First-principles data

When Ga3InPSb3 (space group Cm, monoclinic) is calculated with PBE (remark: doubtful: it includes the strain energy of another functional's geometry), the ΔE_mix vs. Cm In4PSb3 and Cm Ga4PSb3 is 27.29 meV atom⁻¹.